Crystal	Symmetry	Case	Method	Result
TaNb3Be4B4	Pmm2	-	r²SCAN	critical shear strain γ_c at peak stress 26 %; ideal shear strength on the (001) plane along the a axis 45.6 GPa
GeS2	I-42d	(112) surface	r²SCAN	E_surf 0.45 J/m²
GaVO2	R-3m	-	r²SCAN	highest magnetic moment on any atom 1.34 μ_B; J_s 0.00 T; Fermi-level spin polarization magnitude 0.00 %; min(E_non-FM) − E_FM -26 meV per magnetic atom
Ti5Mn7Sn4	P-43m	-	r²SCAN	mean atomic volume 16.5 Å³/atom